According to transition-state theory with Eckart tunneling on r2SCAN-D4//ωB97X-D3(BJ), the gas-phase conversion of Ir(CH2CHCH2)(CO)3 to IrCl(CO)3 via protonolysis by HCl with release of CH3CHCH2 (remark: the same calculation in ωB97M-V missed its lab check on rates; part of the path wasn't followed, so the barrier may be higher) has a log10 of the rate constant in cm³ molecule⁻¹ s⁻¹ (100 °C, high-pressure limit) of -15.7, a log10 of the rate constant in cm³ molecule⁻¹ s⁻¹ (200 °C, high-pressure limit) of -15.2, a log10 of the rate constant in cm³ molecule⁻¹ s⁻¹ (300 °C, high-pressure limit) of -14.8 and a log10 of the rate constant in cm³ molecule⁻¹ s⁻¹ (400 °C, high-pressure limit) of -14.5.
At the transition-state theory with Eckart tunneling on PBE0-D3(BJ)//ωB97X-D3(BJ) level, the gas-phase conversion of Rh(CH2CHCH2)3 to Rh(CH2CHCH2)2(CH3O) via protonolysis by CH3OH with release of CH3CHCH2 (remark: the same calculation in ωB97M-V missed its lab check on rates) shows a log10 of the rate constant in cm³ molecule⁻¹ s⁻¹ (100 °C, high-pressure limit) of -21.9, a log10 of the rate constant in cm³ molecule⁻¹ s⁻¹ (200 °C, high-pressure limit) of -20.5, a log10 of the rate constant in cm³ molecule⁻¹ s⁻¹ (300 °C, high-pressure limit) of -19.5 and a log10 of the rate constant in cm³ molecule⁻¹ s⁻¹ (400 °C, high-pressure limit) of -18.7.
At the transition-state theory with Eckart tunneling on ωB97M-V//ωB97X-D3(BJ) level, the gas-phase ligand-exchange reaction Al(CH3)2Cl + Si2H6 → AlH(CH3)Cl + CH3SiH2SiH3 (remark: not checked against measurements) shows a log10 of the rate constant in cm³ molecule⁻¹ s⁻¹ (100 °C, high-pressure limit) of -29.3, a log10 of the rate constant in cm³ molecule⁻¹ s⁻¹ (200 °C, high-pressure limit) of -26.3, a log10 of the rate constant in cm³ molecule⁻¹ s⁻¹ (300 °C, high-pressure limit) of -24.3 and a log10 of the rate constant in cm³ molecule⁻¹ s⁻¹ (400 °C, high-pressure limit) of -22.9.
According to transition-state theory with Eckart tunneling on ωB97M-V//ωB97X-D3(BJ), the gas-phase ligand exchange SiH(CH3)3 + Si2H6 → SiH2(CH3)2 + CH3SiH2SiH3 (remark: not checked against measurements) has a log10 of the rate constant in cm³ molecule⁻¹ s⁻¹ (100 °C, high-pressure limit) of -55.7, a log10 of the rate constant in cm³ molecule⁻¹ s⁻¹ (200 °C, high-pressure limit) of -47.1, a log10 of the rate constant in cm³ molecule⁻¹ s⁻¹ (300 °C, high-pressure limit) of -41.4 and a log10 of the rate constant in cm³ molecule⁻¹ s⁻¹ (400 °C, high-pressure limit) of -37.5.
At the transition-state theory with Eckart tunneling on ωB97M-V//ωB97X-D3(BJ) (ωB97X-V for some structures) level, the gas-phase addition WOF4 + NH3 → W(NH2)(OH)F4 (remark: not checked against measurements; may be far slower at low pressure) shows a log10 of the rate constant in cm³ molecule⁻¹ s⁻¹ (100 °C, high-pressure limit) of -28.0, a log10 of the rate constant in cm³ molecule⁻¹ s⁻¹ (200 °C, high-pressure limit) of -24.9, a log10 of the rate constant in cm³ molecule⁻¹ s⁻¹ (300 °C, high-pressure limit) of -22.8 and a log10 of the rate constant in cm³ molecule⁻¹ s⁻¹ (400 °C, high-pressure limit) of -21.3.
According to transition-state theory with Eckart tunneling on r2SCAN-D4//ωB97X-D3(BJ), the gas-phase ligand-exchange reaction TiF4 + SiH(CH3)3 → TiHF3 + SiF(CH3)3 (remark: not checked against measurements) has a log10 of the rate constant in cm³ molecule⁻¹ s⁻¹ (100 °C, high-pressure limit) of -26.1, a log10 of the rate constant in cm³ molecule⁻¹ s⁻¹ (200 °C, high-pressure limit) of -23.5, a log10 of the rate constant in cm³ molecule⁻¹ s⁻¹ (300 °C, high-pressure limit) of -21.9 and a log10 of the rate constant in cm³ molecule⁻¹ s⁻¹ (400 °C, high-pressure limit) of -20.7.
According to transition-state theory with Eckart tunneling on PW6B95-D3(BJ)//ωB97X-D3(BJ), the gas-phase reaction MoH2Cp2 + C6H5OH → MoH(OC6H5)Cp2 + H2 (second reactant: a molecular model of a phenolic hydroxyl; surface modeled: an oxidised carbon mask, or a resist) (remark: not checked against measurements) has a log10 of the rate constant in cm³ molecule⁻¹ s⁻¹ (100 °C, high-pressure limit) of -37.6, a log10 of the rate constant in cm³ molecule⁻¹ s⁻¹ (200 °C, high-pressure limit) of -32.9, a log10 of the rate constant in cm³ molecule⁻¹ s⁻¹ (300 °C, high-pressure limit) of -29.7 and a log10 of the rate constant in cm³ molecule⁻¹ s⁻¹ (400 °C, high-pressure limit) of -27.5.
At the transition-state theory with Eckart tunneling on r2SCAN-D4//ωB97X-D3(BJ) level, the vapor-phase abstraction reaction of NiCl2 with hydrogen atoms producing NiCl and HCl (remark: not checked against measurements; in ωB97M-V at 300 °C it's limited by collisions, so only an upper bound; overstated, as the saddle lies below the reactants) shows a log10 of the rate constant in cm³ molecule⁻¹ s⁻¹ (100 °C, high-pressure limit) of -8.7, a log10 of the rate constant in cm³ molecule⁻¹ s⁻¹ (200 °C, high-pressure limit) of -8.6, a log10 of the rate constant in cm³ molecule⁻¹ s⁻¹ (300 °C, high-pressure limit) of -8.6 and a log10 of the rate constant in cm³ molecule⁻¹ s⁻¹ (400 °C, high-pressure limit) of -8.5.
According to transition-state theory with Eckart tunneling on ωB97M-V//ωB97X-D3(BJ), the gas-phase oxidative addition Rh(MeCp) + NH3 → RhH(MeCp)(NH2) (remark: this method missed its lab check on rates; needs a change of spin, so may be far slower; may be far slower at low pressure) has a log10 of the rate constant in cm³ molecule⁻¹ s⁻¹ (100 °C, triplet path, high-pressure limit) of -16.9, a log10 of the rate constant in cm³ molecule⁻¹ s⁻¹ (200 °C, triplet path, high-pressure limit) of -16.2, a log10 of the rate constant in cm³ molecule⁻¹ s⁻¹ (300 °C, triplet path, high-pressure limit) of -15.6 and a log10 of the rate constant in cm³ molecule⁻¹ s⁻¹ (400 °C, triplet path, high-pressure limit) of -15.2.
According to transition-state theory with Eckart tunneling on r2SCAN-D4//ωB97X-D3(BJ), the gas-phase reaction Ru(C2H5)Cp(CO)2 + HOSiH2OSiH2OH → Ru(OSiH2OSiH2OH)Cp(CO)2 + C2H6 (second reactant: a molecular model of a pair of neighbouring silanols; surface modeled: silica) (remark: not checked against measurements; a proton relay through the neighboring OH wasn't searched, and can be far lower; a lower saddle may exist) has a log10 of the rate constant in cm³ molecule⁻¹ s⁻¹ (100 °C, high-pressure limit) of -35.9, a log10 of the rate constant in cm³ molecule⁻¹ s⁻¹ (200 °C, high-pressure limit) of -31.9, a log10 of the rate constant in cm³ molecule⁻¹ s⁻¹ (300 °C, high-pressure limit) of -29.2 and a log10 of the rate constant in cm³ molecule⁻¹ s⁻¹ (400 °C, high-pressure limit) of -27.4.
According to transition-state theory with Eckart tunneling on ωB97M-V//ωB97X-D3(BJ), the gas-phase abstraction TiCpCl3 + CH3 → TiCpCl2 + CH3Cl (remark: not checked against measurements) has a log10 of the rate constant in cm³ molecule⁻¹ s⁻¹ (100 °C, high-pressure limit) of -19.8, a log10 of the rate constant in cm³ molecule⁻¹ s⁻¹ (200 °C, high-pressure limit) of -18.4, a log10 of the rate constant in cm³ molecule⁻¹ s⁻¹ (300 °C, high-pressure limit) of -17.6 and a log10 of the rate constant in cm³ molecule⁻¹ s⁻¹ (400 °C, high-pressure limit) of -16.9.
At the transition-state theory with Eckart tunneling on r2SCAN-D4//ωB97X-D3(BJ) level, the gas-phase silylation SiH3N(CH3)2 + SiH4 → CH3N(CH3)SiH2SiH3 + H2 (remark: not checked against measurements) shows a log10 of the rate constant in cm³ molecule⁻¹ s⁻¹ (100 °C, high-pressure limit) of -41.4, a log10 of the rate constant in cm³ molecule⁻¹ s⁻¹ (200 °C, high-pressure limit) of -35.6, a log10 of the rate constant in cm³ molecule⁻¹ s⁻¹ (300 °C, high-pressure limit) of -31.8 and a log10 of the rate constant in cm³ molecule⁻¹ s⁻¹ (400 °C, high-pressure limit) of -29.0.
At the transition-state theory with Eckart tunneling on PBE0-D3(BJ)//ωB97X-D3(BJ) level, the gas-phase protolysis MoCp(CO)2(NO) + N2H4 → Mo(NH2NH)(CO)2(NO) + CpH (remark: the same calculation in ωB97M-V missed its lab check on rates) shows a log10 of the rate constant in cm³ molecule⁻¹ s⁻¹ (100 °C, high-pressure limit) of -30.2, a log10 of the rate constant in cm³ molecule⁻¹ s⁻¹ (200 °C, high-pressure limit) of -27.1, a log10 of the rate constant in cm³ molecule⁻¹ s⁻¹ (300 °C, high-pressure limit) of -25.0 and a log10 of the rate constant in cm³ molecule⁻¹ s⁻¹ (400 °C, high-pressure limit) of -23.5.
According to transition-state theory with Eckart tunneling on r2SCAN-D4//ωB97X-D3(BJ), the vapor-phase abstraction reaction of MoO2Cl2 with hydrogen atoms producing MoO2Cl and HCl (remark: not checked against measurements; a lower saddle may exist) has a log10 of the rate constant in cm³ molecule⁻¹ s⁻¹ (100 °C, high-pressure limit) of -10.5, a log10 of the rate constant in cm³ molecule⁻¹ s⁻¹ (200 °C, high-pressure limit) of -10.5, a log10 of the rate constant in cm³ molecule⁻¹ s⁻¹ (300 °C, high-pressure limit) of -10.5 and a log10 of the rate constant in cm³ molecule⁻¹ s⁻¹ (400 °C, high-pressure limit) of -10.5.
According to transition-state theory with Eckart tunneling on CCSD(T)//ωB97X-D3(BJ), the gas-phase addition of SiH2Cl2 to MoOF4 to form Mo(SiH2ClO)ClF4 (remark: not checked against measurements; may be far slower at low pressure; its basis overbinds saddles with such heavy atoms, so the barrier is probably too low) has a log10 of the rate constant in cm³ molecule⁻¹ s⁻¹ (100 °C, high-pressure limit) of -32.9, a log10 of the rate constant in cm³ molecule⁻¹ s⁻¹ (200 °C, high-pressure limit) of -29.1, a log10 of the rate constant in cm³ molecule⁻¹ s⁻¹ (300 °C, high-pressure limit) of -26.5 and a log10 of the rate constant in cm³ molecule⁻¹ s⁻¹ (400 °C, high-pressure limit) of -24.8.
At the transition-state theory with Eckart tunneling on ωB97M-V//ωB97X-D3(BJ) level, the gas-phase silylation reaction Al(CH3)2Cl + Si2H6 → Al(SiH3)(CH3)Cl + SiH3CH3 (remark: not checked against measurements) shows a log10 of the rate constant in cm³ molecule⁻¹ s⁻¹ (100 °C, high-pressure limit) of -35.6, a log10 of the rate constant in cm³ molecule⁻¹ s⁻¹ (200 °C, high-pressure limit) of -31.3, a log10 of the rate constant in cm³ molecule⁻¹ s⁻¹ (300 °C, high-pressure limit) of -28.5 and a log10 of the rate constant in cm³ molecule⁻¹ s⁻¹ (400 °C, high-pressure limit) of -26.5.
According to transition-state theory with Eckart tunneling on PBE0-D3(BJ)//ωB97X-D3(BJ), the gas-phase conversion of Co(CH2CHCH2)(CO)3 to Co(CH3O)(CO)3 via protonolysis by CH3OH with release of CH3CHCH2 (remark: the same calculation in ωB97M-V missed its lab check on rates; needs a change of spin, so may be far slower) has a log10 of the rate constant in cm³ molecule⁻¹ s⁻¹ (100 °C, triplet path, high-pressure limit) of -26.2, a log10 of the rate constant in cm³ molecule⁻¹ s⁻¹ (200 °C, triplet path, high-pressure limit) of -23.3, a log10 of the rate constant in cm³ molecule⁻¹ s⁻¹ (300 °C, triplet path, high-pressure limit) of -21.4 and a log10 of the rate constant in cm³ molecule⁻¹ s⁻¹ (400 °C, triplet path, high-pressure limit) of -20.0.
At the transition-state theory with Eckart tunneling on CCSD(T)//ωB97X-D3(BJ) level, the gas-phase reaction CH3CH2OH + Si(NH2)4 → NH3 + Si(NH2)3(OCH2CH3) (second reactant: a molecular model of an amino group; surface modeled: silicon nitride) (remark: not checked against measurements) shows a log10 of the rate constant in cm³ molecule⁻¹ s⁻¹ (100 °C, high-pressure limit) of -24.4, a log10 of the rate constant in cm³ molecule⁻¹ s⁻¹ (200 °C, high-pressure limit) of -22.4, a log10 of the rate constant in cm³ molecule⁻¹ s⁻¹ (300 °C, high-pressure limit) of -21.1 and a log10 of the rate constant in cm³ molecule⁻¹ s⁻¹ (400 °C, high-pressure limit) of -20.1.
According to transition-state theory with Eckart tunneling on r2SCAN-D4//ωB97X-D3(BJ), the gas-phase reaction CoCp(CO) + Si(NH2)(OSiH3)3 → CoH(NHSi(OSiH3)3)Cp(CO) (second reactant: a molecular model of an amino group on oxide; surface modeled: silicon oxynitride) (remark: not checked against measurements; needs a change of spin, so may be far slower) has a log10 of the rate constant in cm³ molecule⁻¹ s⁻¹ (100 °C, singlet path, high-pressure limit) of -21.5, a log10 of the rate constant in cm³ molecule⁻¹ s⁻¹ (200 °C, singlet path, high-pressure limit) of -20.8, a log10 of the rate constant in cm³ molecule⁻¹ s⁻¹ (300 °C, singlet path, high-pressure limit) of -20.3 and a log10 of the rate constant in cm³ molecule⁻¹ s⁻¹ (400 °C, singlet path, high-pressure limit) of -20.0.
According to transition-state theory with Eckart tunneling on ωB97M-V//ωB97X-D3(BJ), the gas-phase reaction Si(CH3)3(N(CH3)2) + Si(OH)(CH3)(OSiH3)2 → Si(CH3)(OSiH3)2(OSi(CH3)3) + HN(CH3)2 (second reactant: a molecular model of a silanol beside a methyl; surface modeled: a low-k organosilicate) (remark: not checked against measurements; part of the path wasn't followed, so the barrier may be higher) has a log10 of the rate constant in cm³ molecule⁻¹ s⁻¹ (100 °C, high-pressure limit) of -21.6, a log10 of the rate constant in cm³ molecule⁻¹ s⁻¹ (200 °C, high-pressure limit) of -20.8, a log10 of the rate constant in cm³ molecule⁻¹ s⁻¹ (300 °C, high-pressure limit) of -20.3 and a log10 of the rate constant in cm³ molecule⁻¹ s⁻¹ (400 °C, high-pressure limit) of -19.9.
According to transition-state theory with Eckart tunneling on ωB97M-V//ωB97X-D3(BJ), the gas-phase ligand exchange Rh(acac)(cod) + Zn(C2H5)2 → Rh(C2H5)(cod) + Zn(C2H5)(acac) (acac: acetylacetonate, cod: 1,5-cyclooctadiene) (remark: not checked against measurements; part of the path wasn't followed, so the barrier may be higher) has a log10 of the rate constant in cm³ molecule⁻¹ s⁻¹ (100 °C, high-pressure limit) of -18.7, a log10 of the rate constant in cm³ molecule⁻¹ s⁻¹ (200 °C, high-pressure limit) of -18.2, a log10 of the rate constant in cm³ molecule⁻¹ s⁻¹ (300 °C, high-pressure limit) of -17.9 and a log10 of the rate constant in cm³ molecule⁻¹ s⁻¹ (400 °C, high-pressure limit) of -17.7.
According to transition-state theory with Eckart tunneling on r2SCAN-D4//ωB97X-D3(BJ), the gas-phase protolysis Cu(acac)2 + HCOOH → Cu(HCOO)(acac) + Hacac (Hacac: acetylacetone (enol), acac: acetylacetonate) (remark: the same calculation in ωB97M-V missed its lab check on rates; overstated, as the saddle lies below the reactants) has a log10 of the rate constant in cm³ molecule⁻¹ s⁻¹ (100 °C, high-pressure limit) of -14.5, a log10 of the rate constant in cm³ molecule⁻¹ s⁻¹ (200 °C, high-pressure limit) of -14.5, a log10 of the rate constant in cm³ molecule⁻¹ s⁻¹ (300 °C, high-pressure limit) of -14.5 and a log10 of the rate constant in cm³ molecule⁻¹ s⁻¹ (400 °C, high-pressure limit) of -14.5.
According to transition-state theory with Eckart tunneling on CCSD(T)//ωB97X-D3(BJ), the vapor-phase oxidative addition (OA) step Ru(CO)4 + CH3OH → RuH(CH3O)(CO)4 (remark: the same calculation in ωB97M-V missed its lab check on rates; may be far slower at low pressure; its basis overbinds saddles with such heavy atoms, so the barrier is probably too low) has a log10 of the rate constant in cm³ molecule⁻¹ s⁻¹ (100 °C, high-pressure limit) of -23.4, a log10 of the rate constant in cm³ molecule⁻¹ s⁻¹ (200 °C, high-pressure limit) of -21.7, a log10 of the rate constant in cm³ molecule⁻¹ s⁻¹ (300 °C, high-pressure limit) of -20.4 and a log10 of the rate constant in cm³ molecule⁻¹ s⁻¹ (400 °C, high-pressure limit) of -19.5.
At the transition-state theory with Eckart tunneling on CCSD(T)//ωB97X-D3(BJ) level, the gas-phase conversion of BBr3 to BBr2OCHO via protonolysis by HCOOH with release of HBr (remark: the same calculation in ωB97M-V missed its lab check on rates; overstated, as the saddle lies below the reactants; its basis overbinds saddles with such heavy atoms, so the barrier is probably too low) shows a log10 of the rate constant in cm³ molecule⁻¹ s⁻¹ (100 °C, high-pressure limit) of -13.8, a log10 of the rate constant in cm³ molecule⁻¹ s⁻¹ (200 °C, high-pressure limit) of -14.0, a log10 of the rate constant in cm³ molecule⁻¹ s⁻¹ (300 °C, high-pressure limit) of -14.0 and a log10 of the rate constant in cm³ molecule⁻¹ s⁻¹ (400 °C, high-pressure limit) of -14.0.
According to transition-state theory with Eckart tunneling on CCSD(T)//ωB97X-D3(BJ), the gas-phase conversion of SiH2Cl2 to SiH2ClNHNH2 via protonolysis by N2H4 with release of HCl (remark: the same calculation in ωB97M-V missed its lab check on rates) has a log10 of the rate constant in cm³ molecule⁻¹ s⁻¹ (100 °C, high-pressure limit) of -18.7, a log10 of the rate constant in cm³ molecule⁻¹ s⁻¹ (200 °C, high-pressure limit) of -17.8, a log10 of the rate constant in cm³ molecule⁻¹ s⁻¹ (300 °C, high-pressure limit) of -17.1 and a log10 of the rate constant in cm³ molecule⁻¹ s⁻¹ (400 °C, high-pressure limit) of -16.6.
According to transition-state theory with Eckart tunneling on r2SCAN-D4//ωB97X-D3(BJ), the gas-phase ligand exchange MoCl4 + Si2H6 → MoHCl3 + SiH3SiH2Cl (remark: not checked against measurements) has a log10 of the rate constant in cm³ molecule⁻¹ s⁻¹ (100 °C, high-pressure limit) of -26.8, a log10 of the rate constant in cm³ molecule⁻¹ s⁻¹ (200 °C, high-pressure limit) of -24.1, a log10 of the rate constant in cm³ molecule⁻¹ s⁻¹ (300 °C, high-pressure limit) of -22.3 and a log10 of the rate constant in cm³ molecule⁻¹ s⁻¹ (400 °C, high-pressure limit) of -21.0.
According to transition-state theory with Eckart tunneling on PBE0-D3(BJ)//ωB97X-D3(BJ), the gas-phase ligand-exchange reaction GaF3 + AlH3 → GaHF2 + AlH2F (remark: not checked against measurements; in ωB97M-V at 300 °C it's limited by collisions, so only an upper bound; overstated, as the saddle lies below the reactants; the pair may be trapped as a complex) has a log10 of the rate constant in cm³ molecule⁻¹ s⁻¹ (100 °C, high-pressure limit) of -9.3, a log10 of the rate constant in cm³ molecule⁻¹ s⁻¹ (200 °C, high-pressure limit) of -9.3, a log10 of the rate constant in cm³ molecule⁻¹ s⁻¹ (300 °C, high-pressure limit) of -9.3 and a log10 of the rate constant in cm³ molecule⁻¹ s⁻¹ (400 °C, high-pressure limit) of -9.2.
At the transition-state theory with Eckart tunneling on r2SCAN-D4//ωB97X-D3(BJ) level, the gas-phase ligand exchange Cu(Me-amd) + BH3 → CuH + BH2N(C(CH3)(NCH3))(CH3) (Me-amd: N,N'-dimethylacetamidinate) (remark: not checked against measurements; in ωB97M-V at 300 °C it's limited by collisions, so only an upper bound; overstated, as the saddle lies below the reactants; the pair may be trapped as a complex) shows a log10 of the rate constant in cm³ molecule⁻¹ s⁻¹ (100 °C, high-pressure limit) of -9.2, a log10 of the rate constant in cm³ molecule⁻¹ s⁻¹ (200 °C, high-pressure limit) of -9.2, a log10 of the rate constant in cm³ molecule⁻¹ s⁻¹ (300 °C, high-pressure limit) of -9.1 and a log10 of the rate constant in cm³ molecule⁻¹ s⁻¹ (400 °C, high-pressure limit) of -9.1.
At the transition-state theory with Eckart tunneling on ωB97M-V//ωB97X-D3(BJ) level, the abstraction reaction GaF3 + SiH3 → GaF2 + SiH3F in the gas phase (remark: overstated, as the saddle lies below the reactants) shows a log10 of the rate constant in cm³ molecule⁻¹ s⁻¹ (100 °C, high-pressure limit) of -9.4, a log10 of the rate constant in cm³ molecule⁻¹ s⁻¹ (200 °C, high-pressure limit) of -9.5, a log10 of the rate constant in cm³ molecule⁻¹ s⁻¹ (300 °C, high-pressure limit) of -9.9 and a log10 of the rate constant in cm³ molecule⁻¹ s⁻¹ (400 °C, high-pressure limit) of -10.2.
At the transition-state theory with Eckart tunneling on r2SCAN-D4//ωB97X-D3(BJ) level, the gas-phase reaction WF6 + SiH3OSiOSiH3 → W(SiF(OSiH3)2)F5 (second reactant: a molecular model of a twofold Si, which is a silylene; surface modeled: silica) (remark: not checked against measurements) shows a log10 of the rate constant in cm³ molecule⁻¹ s⁻¹ (100 °C, high-pressure limit) of -14.6, a log10 of the rate constant in cm³ molecule⁻¹ s⁻¹ (200 °C, high-pressure limit) of -14.7, a log10 of the rate constant in cm³ molecule⁻¹ s⁻¹ (300 °C, high-pressure limit) of -14.8 and a log10 of the rate constant in cm³ molecule⁻¹ s⁻¹ (400 °C, high-pressure limit) of -14.8.
According to transition-state theory with Eckart tunneling on ωB97M-V//ωB97X-D3(BJ), the gas-phase ligand-exchange reaction Rh(CH2CHCH2)(CO)2 + Si2H6 → RhH(CO)2 + CH2CHCH2SiH2SiH3 (remark: not checked against measurements; a lower saddle may exist) has a log10 of the rate constant in cm³ molecule⁻¹ s⁻¹ (100 °C, high-pressure limit) of -22.9, a log10 of the rate constant in cm³ molecule⁻¹ s⁻¹ (200 °C, high-pressure limit) of -20.9, a log10 of the rate constant in cm³ molecule⁻¹ s⁻¹ (300 °C, high-pressure limit) of -19.9 and a log10 of the rate constant in cm³ molecule⁻¹ s⁻¹ (400 °C, high-pressure limit) of -19.1.
According to transition-state theory with Eckart tunneling on ωB97M-V//ωB97X-D3(BJ), the gas-phase reaction Al(CH3)3 + Si(OH)(NH2)3 → Al(OSi(NH2)3)(CH3)2 + CH4 (second reactant: a molecular model of a silanol on nitride; surface modeled: silicon nitride) (remark: not checked against measurements; overstated, as the saddle lies below the reactants) has a log10 of the rate constant in cm³ molecule⁻¹ s⁻¹ (100 °C, high-pressure limit) of -11.5, a log10 of the rate constant in cm³ molecule⁻¹ s⁻¹ (200 °C, high-pressure limit) of -12.3, a log10 of the rate constant in cm³ molecule⁻¹ s⁻¹ (300 °C, high-pressure limit) of -12.8 and a log10 of the rate constant in cm³ molecule⁻¹ s⁻¹ (400 °C, high-pressure limit) of -13.2.